Computed values

Crystal & Symmetry & Case & Functional & Remark & Result \\
\hline
AuNi2InSn4 & P-3m1 & +0.5% biaxial strain in the (11-20) plane & PBEsol & - & mean atomic volume 20 A^3/atom \\
La5Ag4Cd intermetallic & P4/mmm & (001) biaxial strain, ε = +1% & MACE-MPA-0 (machine-learned potential) & - & mean atomic volume 29 A^3/atom \\
La3Pd4Ag4 intermetallic & Immm & lattice parameters set to La3Pd4Zn4 values & SevenNet-0 (machine-learned potential) & - & GH 14.04 GPa; VRH Young's modulus 40.42 GPa; Poisson's ratio (Voigt–Reuss–Hill average) 0.440; longitudinal sound speed in the polycrystalline material 3.761 km s⁻¹; transverse acoustic velocity vT in polycrystalline form 1.233 km s⁻¹; Debye temperature derived from elastic moduli 151.9 K \\
Ba2MgSeO6 & Fm-3m & +2.4% biaxial strain in the (001) plane & PBEsol & - & computed direct band gap 0.685 eV \\
scandium uranium cobalt germanide (Sc3UCo6Ge2) & P3m1 & (0001) biaxial strain, ε = +1% & PBEsol & - & mean atomic volume 14 A^3/atom \\
CaGeTe2 & Fd-3m & - & vdW-DF3-opt2 & - & ΔEf -0.8 eV/atom \\
CaRuCuSi2 & C2 & - & HISS & doubtful: it includes the strain energy of another functional's geometry & energy relative to the I-4m2 ordering -62.28 meV per atom \\
SrHOF & P63mc & +4.5% shear strain between [1-100] and [11-20] & LDA & - & average electron effective mass 0.47 m0 \\
strontium iridium oxide (SrIrO3) & Imma & - & MACE-MPA-0 (machine-learned potential) & - & mean atomic volume 13 A^3/atom \\
barium copper nickel fluoride (BaCuNiF6) & C2 & - & PBEsol+DMFT & - & largest long-lived d-shell local moment in the paramagnetic state 1.923 μ_B; maximum instantaneous local moment of a d shell 1.942 μ_B \\
lead tin titanium oxide (Pb2SnTiO6) & Fm-3m & - & MACE-MPA-0+D3(BJ) (machine-learned potential) & without LO-TO splitting & maximum zone-center phonon frequency (no LO-TO splitting) 772 cm-1 \\
SrMg2Sb2O8 & P-3 & - & AM05 & - & ΔEf -1.9 eV/atom \\
CaHgGe & P63mc & - & LDA & - & average DOS within approximately ±0.2 eV of the Fermi level 0.099 states/eV per atom; ΔE relative to P63/mmc -59.76 meV per atom \\
magnesium mercury sulfide (MgHg5S6) & C222 & - & r2SCAN & - & reciprocal of the direction-averaged inverse hole effective mass 0.166 m0; GH 15.56 GPa; VRH Young's modulus 42.88 GPa; Poisson's ratio (Voigt–Reuss–Hill average) 0.378; longitudinal sound speed in the polycrystalline material 3.459 km s⁻¹ \\
In7GaSe4S4 & P3m1 & - & r2SCAN+D3(BJ) & - & reciprocal of the direction-averaged inverse hole effective mass 0.333 m0 \\
TaW2Se4Te2 & P3m1 & - & LDA & - & computed band gap 0.0 eV \\